Simulation summary

crystal, space group, case, method, remark, result, experiment
AuIrV6, Pm-3, -, DFT (LDA), -, calculated VBM–CBM gap 0.00 eV, -
BiAgSe, Pnma, -, SOGGA, -, ΔEf 0.01 eV/atom, -
Al2Sc4CN, P-3m1, -, DFT-HSE06, -, electronic density of states near the Fermi level (within about 0.2 eV) 0.344 states/eV per atom, -
ordered Sn0.25Si0.25Ge0.5, P3m1, +4.5% strain applied along the [1-100] axis, SG4, "doubtful: differences from other cells or methods may come from unequal k-meshes, smearings or other settings; without LO-TO splitting", highest optical phonon frequency at Γ 368 cm-1, -
zinc-blende CdSe, F-43m, -1.5% biaxial strain in the (111) plane, DFT-HSE06, -, calculated minimum direct energy gap 1.493 eV, "unstrained CdSe (zincblende, F-43m): band gap 1.7 eV (300 K)"
Sr4MgAg, P4/mmm, on the lattice of Ca4MgAg, DFT-r2SCAN, -, nearest-neighbor distance averaged over all atoms 3.310 Å; avg. 1NN shell distance (Sr site) 3.609 Å, -
ordered InSbTe0.5S1.5Se, Pm, -, r2SCAN+D3(BJ), -, average nearest-neighbor distance around S (CN = 4) 2.774 Å; average nearest-neighbor distance around Te (CN = 4) 2.873 Å, -
NbGe2, I4/mmm, fixed VGe2 cell, DFT-PBEsol, -, lowest Γ-point phonon frequency excluding acoustic modes (imaginary reported as negative) 208.3 cm-1, -
Pd2Au5Ni, C222, -, DFT-r2SCAN, -, average nearest-neighbor distance around Au (CN = 12) 2.833 Å, -
In4N3As, Pmm2, -, HSEsol, -, calculated VBM–CBM gap 0.00 eV, -
Mg2ScNi3, P4/mmm, -, HSE12, -, lowest Γ-point phonon frequency excluding acoustic modes (imaginary reported as negative) 115.4 cm-1, -
CuScOS, P4/nmm, -, DFT-PBEsol, -, elastic Debye temperature θD 380.0 K, -
CaZnGa2Si, Imm2, -, PET-OMat-S (machine-learned potential), without LO-TO splitting, highest optical phonon frequency at Γ 332 cm-1, -
Ni4Pt4Fe, I4/mmm, -, DFT-PBEsol, -, lattice parameter a 7.829 Å; c lattice constant 3.726 Å; ρ_calc 15.58 g/cm³; nearest-neighbor distance averaged over all atoms 2.514 Å; average nearest-neighbor distance around Pt (CN = 12) 2.652 Å, -
cubic SrF2, -, starting from the orthorhombic Pnma phase, RPA@r2SCAN, doubtful: a label or description may not fit the structure that was computed, energy relative to the fluorite phase -0.03 meV atom⁻¹, -
Al5Cu, P-3m1, -, DFT (LDA), -, electronic density of states near the Fermi level (within about 0.2 eV) 0.410 states/eV per atom, -